DFT results

We ran r²SCAN+rVV10 on a CaI2/PdS2 heterobilayer and found that its interface binding energy is 10.4 meV/Å^2, its interlayer distance is 3.51 angstrom and its potential step due to the interface dipole is -0.0826 eV. We ran r2SCAN on an amorphous La0.8Zr0.2O1.6/GaN stack (remark: a learned potential made the glass) and found that its insulator density is 6.03 g/cm3 and its gate dielectric optical permittivity ε_opt is 4.28. When the AlGa3N4(010) [wurtzite (11-20)]/Sr3BiN(100) interface is calculated with r²SCAN+rVV10, the work of separation is 1.46 J/m², the shortest interfacial contact distance is 1.86 angstrom and the interface dipole potential step ΔV is 1.84 eV. We ran r²SCAN+rVV10 with HSE06 band edges on the TiCoSb(110)/AgAlSe2(101) interface and found that its band offset VBM(film) − VBM(substrate) is 0.915 eV and its band offset CBM(film) − CBM(substrate) is 0.00263 eV. We ran r²SCAN+rVV10 on the Sr4As2O(001)/CdO(100) interface and found that its work of separation is 0.979 J/m², its shortest interfacial contact distance is 2.44 angstrom and its interface dipole potential step ΔV is -0.478 eV. We ran r2SCAN on Hf3SiO8 (space group P-43m) and found that its crystallographic density D_x is 9.20 g/cm3, its energy above the lowest-energy combination of other phases is 69 meV atom⁻¹ and its cohesion energy is 7.43 eV/atom. We ran r²SCAN+rVV10 with HSE06 band edges on Pn-3m Cu2O(111) on P63/m Ba4Ta2O9(0001) and found that its band offset VBM(film) − VBM(substrate) is 1.83 eV and its band offset CBM(film) − CBM(substrate) is -1.82 eV. When the Tc(10-10)/cubic TaN(100) interface, lattice match 2 is calculated with r²SCAN+rVV10, the work of separation is 3.54 J/m², the shortest interfacial contact distance is 2.23 angstrom and the Φ(film) − Φ(substrate) is 1.49 eV. When the NbB2(10-11)/TaB2(10-11) interface is calculated with r²SCAN+rVV10, the work of separation is 4.01 J/m², the shortest interfacial contact distance is 1.78 angstrom and the Φ(film) − Φ(substrate) is -0.102 eV. When the Cd0.8125Zn0.1875Se/Mg0.5Cd0.5S interface, strained to InP (001) is calculated with HSE06 + spin-orbit coupling, the band offset CBM(second layer) − CBM(first layer) is 0.611 eV, the band offset VBM(first layer) − VBM(second layer) is 0.951 eV, the calculated E_g(first layer) is 1.46 eV and the calculated E_g(second layer) is 3.02 eV. When the InSb0.6875As0.3125/Al0.25In0.75Sb interface, strained to Al0.25In0.75Sb (001) is calculated with HSE06 + spin-orbit coupling (remark: a layer has next to no gap), the band offset CBM(second layer) − CBM(first layer) is 0.624 eV, the band offset VBM(first layer) − VBM(second layer) is 0.0224 eV, the calculated E_g(first layer) is -0.117 eV and the calculated E_g(second layer) is 0.529 eV. When the LiRhO2(0001)/CuAlS2(101) interface is calculated with r²SCAN+rVV10, the work of separation is 0.514 J/m², the shortest interfacial contact distance is 1.86 angstrom and the interface dipole potential step ΔV is -1.59 eV. We ran r²SCAN+rVV10 on the Pt(111)/NaRhO2(0001) interface, lattice match 2 and found that its shortest interfacial contact distance is 2.76 angstrom and its interface dipole potential step ΔV is 3.85 eV. When the cubic NbN(100)/TaC(100) interface is calculated with r²SCAN+rVV10, the work of separation is 3.56 J/m², the shortest interfacial contact distance is 2.20 angstrom and the Φ(film) − Φ(substrate) is -0.361 eV. When the matlockite-type LaOCl(001)–RuAl(110) interface is calculated with r²SCAN+rVV10 with HSE06 band edges, the n-type Schottky barrier is 1.79 eV. When Co2FeAl(100) deposited on BiCuS2(001) is calculated with r²SCAN+rVV10 with HSE06 band edges (remark: this method failed a lab check: a barrier's change between two metals on one substrate), the n-type Schottky barrier is -0.000507 eV and the p-type Schottky barrier is 1.20 eV. When the hexagonal C(0001)/RbCl(100) interface is calculated with r²SCAN+rVV10 (remark: this method failed a lab check: work of separation), the work of separation is 0.220 J/m². We ran r²SCAN+rVV10 on the TlBr(110)/MoSe2(0001) interface, lattice match 2 and found that its work of separation is 0.312 J/m², its shortest interfacial contact distance is 3.49 angstrom and its interface dipole potential step ΔV is 0.0454 eV. When the LiPb(11-20)/Sc5Si3(10-10) interface is calculated with r²SCAN+rVV10, the work of separation is 1.76 J/m², the shortest interfacial contact distance is 2.58 angstrom and the Φ(film) − Φ(substrate) is 0.693 eV. We ran r²SCAN+rVV10 with HSE06 band edges on MgCu2(100) deposited on Cu3TaSe4(100) (remark: this method failed a lab check: a barrier's change between two metals on one substrate) and found that its n-type Schottky barrier is 0.743 eV and its p-type Schottky barrier is 1.65 eV. When Ba3Ta2O8 (space group R-3m) is calculated with G₀W₀@r²SCAN (with r²SCAN's spin-orbit coupling added), the calculated spin-orbit-corrected G0W0 minimum direct gap is 6.80 eV and the calculated offset of the smallest direct gap above the band gap in G0W0 with SOC is 0.08 eV. When the ZnSe(110)/RuAl2(111) interface, lattice match 3 is calculated with r²SCAN+rVV10, the work of separation is 1.31 J/m², the shortest interfacial contact distance is 2.35 angstrom and the interface dipole potential step ΔV is 0.307 eV. When Hf (space group Fm-3m) is calculated with r²SCAN+rVV10, the work of adhesion W_ad on MgO(001) (r2SCAN+rVV10) is 2.09 J/m². When Ni5O6 (space group C2/m) is calculated with r2SCAN, the modulus of rigidity is 86 GPa and the Young's modulus of elasticity is 220 GPa.